First-principles data

At the r2SCANh level, monoclinic Ta7V7MoPoO40 (space group Cm, monoclinic) shows a formation enthalpy of -2.68 eV atom⁻¹.
According to r2SCAN, a neutral V_Ga center in orthorhombic Mo2GaB2 (space group Cmmm, orthorhombic) has a net moment change per monovacancy (ΔM_vac) of 0.00 Bohr magnetons.
According to derived from a search for surface states (r2SCAN), orthorhombic ordered BeSe0.75S0.25 (space group Pmn21, orthorhombic) (remark: may differ on a face or cut of like energy) has a surface-to-bulk band gap ratio (semilocal DFT) of 93 %.
At the r2SCAN level, LaTmO2Te (space group I4mm) shows a density of 7.66 g/cc.
According to r2SCAN, cubic Na3CuMgMo3O12 (space group Ia-3, cubic) has an atomic volume of 12.9 Å3/atom.
At the r2SCAN+rVV10 level, rhombohedral PtTe8(2-1-13) surface (space group R-3, rhombohedral) shows a work function of 5.05 eV.
At the r2SCAN level, tetragonal BiCu15CdZn8Ge7S32 (space group P-4, tetragonal) shows a theoretical VBM–CBM gap of 0.66 eV.
At the r2SCAN+rVV10 level, monoclinic LiCa3AlAs2Se2 (space group P21/c, monoclinic) shows an atomic volume of 23.1 Å3/atom.
According to r2SCAN, orthorhombic Mg2TaN3 (space group Fddd, orthorhombic) has a bulk modulus B0 of 202 GPa.
According to r2SCAN+rVV10, monoclinic CsPa3O2N4 (space group C2/m, monoclinic) has a density of 8.56 g/cc, an E_hull (compound itself excluded from the hull) of 50 meV per atom and an E_coh of 6.97 eV atom⁻¹.
At the HSE06 level, Ba2La3Ti3NbO15 (space group P3c1) shows a theoretical VBM–CBM gap of 4.51 eV.
According to r2SCAN+rVV10, rhombohedral K3Pd8Hg(0001) surface (space group R3m, rhombohedral) has a surface energy per unit area of 0.91 J/m2.